r²SCAN gives a Ga atom (bonded to 4 O; 2.46 Å from the defect) at interstitial H (charge -1; as a hydroxyl; nearest metals Ga at 2.5 Å, Ga at 2.5 Å, Ga at 2.6 Å, Ga at 2.6 Å and Ga at 2.9 Å) in a-In-Ga-O (cation ratio In:Ga = 1:5) (remark: such values missed their lab check; a learned potential made the glass; metals trap two of the electrons, and in HSE06 such forms are almost never as stable as charge +1; includes a lasting rearrangement of the glass) a quadrupole coupling C_Q of ⁷¹Ga of 30.1 MHz and a field-gradient asymmetry η of 0.37.

HSE06 on r2SCAN geometries predicts that a Ga atom (bonded to 5 O at 1.87 to 1.95 Å) in amorphous Ga-Zn oxide (Ga:Zn = 5:1) (defect-free, quenched sample 7) (remark: such values missed their lab check; a learned potential made the glass) has a quadrupole coupling C_Q of ⁷¹Ga of 25.1 MHz.

HSE06 on r2SCAN geometries predicts that a Ga atom (bonded to 4 O; to 5 O without the defect; 2.56 Å from the defect) at an O vacancy (charge +2; the missing O was bonded to 2 Ga and 2 Zn; nearest metals Ga at 2.2 Å, Zn at 2.4 Å, Zn at 2.5 Å, Ga at 2.6 Å and Ga at 3.2 Å) in a-Ga-Zn-O (cation ratio Ga:Zn = 1:1) (remark: such values missed their lab check; a learned potential made the glass) has a quadrupole coupling C_Q of ⁷¹Ga of 16.2 MHz.

HSE06 on r2SCAN geometries gives a Ga atom (bonded to 5 O at 1.82 to 2.10 Å) in a-Ga-Zn-O (cation ratio Ga:Zn = 2:1) (defect-free, quenched sample 3) (remark: such values missed their lab check; a learned potential made the glass; the sign means little, as η is near 1) a quadrupole coupling C_Q of ⁷¹Ga of 16.2 MHz.